Lu2TiO5 [C2/m] by r2SCAN meta-GGA → energy of formation -3.67 eV per atom